Computed values

Within r2SCAN meta-GGA, Hf2TiAuN in P4/mmm, tetragonal is found to have a field gradient Vzz (Au) of -6.98 ×10²¹ V/m², a field gradient's asymmetry (Au) of 0.14, a quadrupole coupling size (Au) of 92.3 MHz and a highest NQR line (Au) of 46.3 MHz.

Ca5Au2Ga in I4/mcm, tetragonal was studied in r2SCAN meta-GGA, where its field gradient Vzz (Au) equals -15.5 ×10²¹ V/m², its field gradient's asymmetry (Au) equals 0.06, its quadrupole coupling size (Au) equals 205 MHz and its highest NQR line (Au) equals 103 MHz.

Within r2SCAN+U+rVV10, Mn2AuBr8 in C2/m is found to have a field gradient Vzz (Au) of 4.03 ×10²¹ V/m² and a field gradient's asymmetry (Au) of 0.08.

Within r2SCAN+rVV10, AgBiGeTe3 in P21/m, monoclinic is found to have a field gradient Vzz (Ag) of -3.01 ×10²¹ V/m², a field gradient's asymmetry (Ag) of 0.45, a field gradient Vzz (Bi) of 9.77 ×10²¹ V/m², a field gradient's asymmetry (Bi) of 0.45, a quadrupole coupling size (Bi) of 99.7 MHz and a highest NQR line (Bi) of 16.3 MHz.

Within r2SCAN meta-GGA, Nb2WAu in Cmmm, orthorhombic is found to have a field gradient Vzz (W) of 7.26 ×10²¹ V/m².

PtAu2Sn3 in R-3c, rhombohedral was studied in r2SCAN meta-GGA, where its field gradient Vzz (Pt) equals -6.33 ×10²¹ V/m², its field gradient's asymmetry (Pt) equals 0.00, its field gradient Vzz (Au) equals -17.0 ×10²¹ V/m², its field gradient's asymmetry (Au) equals 0.00, its quadrupole coupling size (Au) equals 225 MHz and its highest NQR line (Au) equals 112 MHz.

Within r2SCAN meta-GGA, LaPt2Zn9 in I41/amd, tetragonal is found to have a field gradient Vzz (Pt) of 13.3 ×10²¹ V/m² and a field gradient's asymmetry (Pt) of 0.30.

Within r2SCAN meta-GGA, BaMg2Au2Ga2 in R-3m, rhombohedral is found to have a field gradient Vzz (Au) of 17.4 ×10²¹ V/m², a field gradient's asymmetry (Au) of 0.00, a quadrupole coupling size (Au) of 230 MHz and a highest NQR line (Au) of 115 MHz.

Within r2SCAN meta-GGA, Ca3Pt2Zn3 in Pnma is found to have a field gradient Vzz (Pt) of -14.1 ×10²¹ V/m² and a field gradient's asymmetry (Pt) of 0.86.

Within r2SCAN meta-GGA, SrCaAu2Ge2 in P-3m1, trigonal is found to have a field gradient Vzz (Au) of 33.4 ×10²¹ V/m².

PrOs2Si2 in I4/mmm was studied in r2SCAN meta-GGA, where its field gradient Vzz (Os) equals 18.9 ×10²¹ V/m², its field gradient's asymmetry (Os) equals 0.00, its quadrupole coupling size (Os) equals 393 MHz and its highest NQR line (Os) equals 197 MHz.

Within r2SCAN meta-GGA, Ti2Fe2Ir2ZnAl in P-4m2 is found to have a field gradient Vzz (Ir) of 2.88 ×10²¹ V/m², a field gradient's asymmetry (Ir) of 0.58, a quadrupole coupling size (Ir) of 56.9 MHz and a highest NQR line (Ir) of 30.0 MHz.

Sc5Mg2Pt2Ag in P4/mbm, tetragonal was studied in r2SCAN meta-GGA, where its field gradient Vzz (Pt) equals 23.7 ×10²¹ V/m² and its field gradient's asymmetry (Pt) equals 0.92.

Within r2SCAN meta-GGA, SrIrIn3Ga in Pmma, orthorhombic is found to have a field gradient Vzz (Ir) of -2.99 ×10²¹ V/m² and a field gradient's asymmetry (Ir) of 0.81.

Sr2Ca6RhAg in Fm-3m, cubic was studied in r2SCAN meta-GGA, where its field gradient Vzz (Ag) equals 0.00 ×10²¹ V/m².

Within r2SCAN meta-GGA, BaMg2PtGe in I4mm, tetragonal is found to have a field gradient Vzz (Pt) of -26.0 ×10²¹ V/m² and a field gradient's asymmetry (Pt) of 0.00.

SrAu2SiTe4 in I222, orthorhombic was studied in r2SCAN+rVV10, where its field gradient Vzz (Au) equals -35.7 ×10²¹ V/m² and its field gradient's asymmetry (Au) equals 0.08.

La2IrPd3Al4 in P-4m2, tetragonal was studied in r2SCAN meta-GGA, where its field gradient Vzz (Ir) equals 7.03 ×10²¹ V/m² and its field gradient's asymmetry (Ir) equals 0.00.

BaAg2Au in R3m, rhombohedral was studied in r2SCAN meta-GGA, where its field gradient Vzz (Au) equals 22.7 ×10²¹ V/m² and its field gradient's asymmetry (Au) equals 0.00.

Within r2SCAN+rVV10, CsAuPuSe3 in Cmcm is found to have a field gradient Vzz (Au) of -11.6 ×10²¹ V/m² and a field gradient's asymmetry (Au) of 0.14.

Within r2SCAN meta-GGA, MoPt12Al3 in P4/mmm is found to have a field gradient Vzz (Mo) of 0.69 ×10²¹ V/m², a quadrupole coupling size (Mo) of 0.368 MHz and a highest NQR line (Mo) of 0.110 MHz.

Within r2SCAN meta-GGA, Ta2Nb3Au in P4/mmm, tetragonal is found to have a field gradient Vzz (Au) of -13.6 ×10²¹ V/m² and a field gradient's asymmetry (Au) of 0.00.

ZrTi2AuN in P4/mmm, tetragonal was studied in r2SCAN meta-GGA, where its field gradient Vzz (Au) equals 3.18 ×10²¹ V/m², its field gradient's asymmetry (Au) equals 0.00, its quadrupole coupling size (Au) equals 42.0 MHz and its highest NQR line (Au) equals 21.0 MHz.

Ca2Ni2Au in Immm, orthorhombic was studied in r2SCAN meta-GGA, where its field gradient Vzz (Au) equals 24.2 ×10²¹ V/m², its field gradient's asymmetry (Au) equals 0.80, its quadrupole coupling size (Au) equals 320 MHz and its highest NQR line (Au) equals 176 MHz.